Computed values

LAK on r2SCAN geometries run on amorphous InGaZnO4 with a low mass density of 5.24 g cm⁻³, O atom (bonded to 1 Ga and 2 Zn; 3.98 Å from the defect) at an O vacancy (charge 0; the missing O was bonded to 2 In and 2 Zn; nearest metals In at 2.1 Å, In at 2.1 Å, Zn at 2.5 Å, Zn at 2.6 Å and Ga at 3.7 Å) (remark: such values missed their lab check; a learned potential made the glass; includes a lasting rearrangement of the glass) finished: C_Q(¹⁷O) = 4.13 MHz